KBe4As2P (#12)
functional: HSE06
average distance from the K site to its 18 nearest neighbors: 3.576 angstrom